rock salt ZnO with Li on 25% of the cation sites and Ga on 25% of the cation sites, stress-free, one quasi-random Zn24Li12Ga12O48 cell
functional: HSE06 on r2SCAN+rVV10 geometries
remark: the same calculation in r2SCAN+rVV10 missed its lab check
energy referenced to the wurtzite polymorph: 91.5 meV per formula unit

zinc blende AlN with Li on 12.5% of the cation sites and Si on 25% of the cation sites, stress-free, one quasi-random Al30Si12Li6N48 cell
functional: r2SCAN+rVV10
remark: not checked against measurements
energy referenced to the wurtzite polymorph: 80.1 meV per formula unit

rock-salt Al0.75Sc0.25N co-doped with 8.33 at.% Mg and 8.33 at.% Si (cation basis), stress-free, Al28Sc12Si4Mg4N48 SQS supercell, one configuration
functional: DFT-r2SCAN
remark: the same calculation in r2SCAN+rVV10 missed its lab check
energy referenced to the wurtzite polymorph: 239.7 meV per formula unit

cubic zinc-blende ZnO with Sn substituted on 2.08% of the cation sites and 2.08% of the cation sites left vacant for charge compensation, stress-free, Zn46SnO48 SQS supercell, one configuration
functional: DFT-PBEsol
remark: not checked against measurements
energy referenced to the wurtzite polymorph: 23.0 meV per formula unit

Ca/Sn co-doped zinc-blende AlN (16.7% Ca and 16.7% Sn, as fractions of cation sites), stress-free, Al32Ca8Sn8N48 SQS supercell, one configuration
functional: DFT-PBEsol
remark: not checked against measurements
energy referenced to the wurtzite polymorph: 34.2 meV per formula unit

(Mg, Hf) co-doped layered hexagonal Al0.75Sc0.25N with 4.17% Mg and 4.17% Hf on the cation sites, layers held flat, stress-free, Al32Sc12Hf2Mg2N48 SQS supercell, one configuration
functional: HSE06 on r2SCAN+rVV10 geometries
remark: not checked against measurements
energy referenced to the wurtzite polymorph: 78.5 meV per formula unit

rock-salt GaN co-doped with 8.33 at.% Li and 16.7 at.% Hf (cation basis), stress-free, Ga36Hf8Li4N48 SQS supercell, one configuration
functional: r2SCAN+rVV10
remark: this method missed its lab check
energy referenced to the wurtzite polymorph: 463.0 meV per formula unit

zinc blende AlN with Mg on 25% of the cation sites and Hf on 25% of the cation sites, stress-free, one quasi-random Al24Mg12Hf12N48 cell
functional: HSE06 on r2SCAN+rVV10 geometries
remark: not checked against measurements
energy referenced to the wurtzite polymorph: 179.6 meV per formula unit

zinc blende GaN with Sr on 12.5% of the cation sites and Sn on 12.5% of the cation sites, stress-free, one quasi-random Ga36Sr6Sn6N48 cell
functional: r2SCAN+rVV10
remark: not checked against measurements
energy referenced to the wurtzite polymorph: 19.8 meV per formula unit

layered hexagonal (held flat) GaN with Be on 16.7% of the cation sites and Hf on 16.7% of the cation sites, stress-free, one quasi-random Ga32Be8Hf8N48 cell
functional: DFT (LDA)
remark: not checked against measurements
energy referenced to the wurtzite polymorph: 289.0 meV per formula unit

Ca-doped layered hexagonal ZnO (41.7% of cation sites, layers held flat), stress-free, Zn28Ca20O48 SQS supercell, one configuration
functional: r2SCAN+rVV10
remark: not checked against measurements
energy referenced to the wurtzite polymorph: 26.5 meV per formula unit

(Li, Al) co-doped layered hexagonal ZnO with 8.33% Li and 8.33% Al on the cation sites, layers held flat, stress-free, Zn40Li4Al4O48 SQS supercell, one configuration
functional: r2SCAN+rVV10
remark: not checked against measurements
energy referenced to the wurtzite polymorph: 66.2 meV per formula unit

rock salt AlN with As on 8.33% of the anion sites, stress-free, Al48N44As4 cell
functional: DFT-r2SCAN
remark: the same calculation in r2SCAN+rVV10 missed its lab check
energy referenced to the wurtzite polymorph: 497.6 meV per formula unit

(Mg, Si) co-doped layered hexagonal Al0.75Sc0.25N with 2.08% Mg and 2.08% Si on the cation sites, layers held flat, stress-free, Al34Sc12SiMgN48 SQS supercell, one configuration
functional: DFT-r2SCAN
remark: not checked against measurements
energy referenced to the wurtzite polymorph: 124.8 meV per formula unit

layered hexagonal (held flat) AlN with Mg on 12.5% of the cation sites and Hf on 12.5% of the cation sites, with the dopants filling whole columns along c, Al36Mg6Hf6N48 cell at its equilibrium lattice parameters
functional: DFT-r2SCAN
remark: not checked against measurements
energy referenced to the wurtzite polymorph: 153.5 meV per formula unit

ZnO in the NaCl (B1) structure with 4.17% tin on the metal sites and compensating metal vacancies on 4.17% of them, stress-free, Zn44Sn2O48 SQS supercell, one configuration
functional: DFT (LDA)
remark: the same calculation in r2SCAN+rVV10 missed its lab check
energy referenced to the wurtzite polymorph: 129.1 meV per formula unit

(Ga, La) co-doped layered hexagonal AlN with 8.33% Ga and 8.33% La on the cation sites, layers held flat, stress-free, Al40Ga4La4N48 SQS supercell, one configuration
functional: DFT (LDA)
remark: not checked against measurements
energy referenced to the wurtzite polymorph: 261.0 meV per formula unit

co-substituted layered hexagonal AlN (no buckling allowed) with Ti at a cation fraction of 2.08% and C at an anion fraction of 2.08%, stress-free, Al47TiCN47 SQS supercell, one configuration
functional: HSE06 on r2SCAN+rVV10 geometries
remark: not checked against measurements
energy referenced to the wurtzite polymorph: 204.4 meV per formula unit

layered hexagonal (held flat) Zn0.67Mg0.33O with uncompensated vacancies on 4.17% of the O sites, stress-free, Zn32Mg16O46 SQS supercell, one configuration
functional: DFT (LDA)
remark: not checked against measurements
energy referenced to the wurtzite polymorph: 61.2 meV per formula unit

zinc blende Zn0.67Mg0.33O with La on 12.5% of the cation sites and compensating vacancies on 6.25% of the cation sites, stress-free, one quasi-random Zn23Mg16La6O48 cell
functional: DFT-r2SCAN
remark: not checked against measurements
energy referenced to the wurtzite polymorph: 19.7 meV per formula unit

layered hexagonal (held flat) Al0.75Sc0.25N with Mg on 8.33% of the cation sites and Ti on 8.33% of the cation sites, stress-free, one quasi-random Al28Sc12Ti4Mg4N48 cell
functional: DFT-PBEsol
remark: not checked against measurements
energy referenced to the wurtzite polymorph: 13.8 meV per formula unit

ZnO in the NaCl (B1) structure with 4.17% hafnium on the metal sites and compensating metal vacancies on 4.17% of them, stress-free, Zn44Hf2O48 SQS supercell, one configuration
functional: DFT-PBEsol
remark: the same calculation in r2SCAN+rVV10 missed its lab check
energy referenced to the wurtzite polymorph: 139.3 meV per formula unit

Be/Ti co-doped zinc-blende GaN (8.33% Be and 8.33% Ti, as fractions of cation sites), stress-free, Ga40Be4Ti4N48 SQS supercell, one configuration
functional: HSE06 on r2SCAN+rVV10 geometries
remark: not checked against measurements
energy referenced to the wurtzite polymorph: 7.0 meV per formula unit

Be/Ti co-doped zinc-blende AlN (25% Be and 25% Ti, as fractions of cation sites), stress-free, Al24Be12Ti12N48 SQS supercell, one configuration
functional: r2SCAN+rVV10
remark: not checked against measurements
energy referenced to the wurtzite polymorph: 73.6 meV per formula unit

zinc blende AlN with Y on 8.33% of the cation sites, stress-free, one quasi-random Al44Y4N48 cell
functional: DFT (LDA)
remark: not checked against measurements
energy referenced to the wurtzite polymorph: 33.3 meV per formula unit

(Be, Ge) co-doped layered hexagonal GaN with 12.5% Be and 12.5% Ge on the cation sites, layers held flat, stress-free, Ga36Be6Ge6N48 SQS supercell, one configuration
functional: HSE06 on r2SCAN+rVV10 geometries
remark: not checked against measurements
energy referenced to the wurtzite polymorph: 456.1 meV per formula unit

rock-salt AlN doped with 4.17 at.% Nd (cation basis), stress-free, Al46Nd2N48 SQS supercell, one configuration
functional: DFT (LDA)
remark: the same calculation in r2SCAN+rVV10 missed its lab check
energy referenced to the wurtzite polymorph: 287.1 meV per formula unit

layered hexagonal (held flat) Al0.75Sc0.25N with C on 4.17% of the anion sites and O on 4.17% of the anion sites, stress-free, Al36Sc12C2N44O2 SQS supercell, one configuration
functional: r2SCAN+rVV10
remark: not checked against measurements
energy referenced to the wurtzite polymorph: 112.9 meV per formula unit

rock salt AlN with P on 2.08% of the anion sites, Al48PN47 cell at its equilibrium lattice parameters
functional: DFT-PBEsol
remark: the same calculation in r2SCAN+rVV10 missed its lab check
energy referenced to the wurtzite polymorph: 253.4 meV per formula unit

Mg/W co-doped zinc-blende AlN (25% Mg and 8.33% W, as fractions of cation sites), stress-free, Al32Mg12W4N48 SQS supercell, one configuration
functional: DFT (LDA)
remark: not checked against measurements
energy referenced to the wurtzite polymorph: 0.1 meV per formula unit

zinc blende AlN with Zn on 8.33% of the cation sites and Sn on 8.33% of the cation sites, stress-free, one quasi-random Al40Zn4Sn4N48 cell
functional: DFT (LDA)
remark: not checked against measurements
energy referenced to the wurtzite polymorph: 17.0 meV per formula unit

(Ca, Ti) co-doped layered hexagonal Al0.67Sc0.33N with 4.17% Ca and 4.17% Ti on the cation sites, layers held flat, stress-free, Al28Sc16Ti2Ca2N48 SQS supercell, one configuration
functional: DFT-PBEsol
remark: not checked against measurements
energy referenced to the wurtzite polymorph: 24.7 meV per formula unit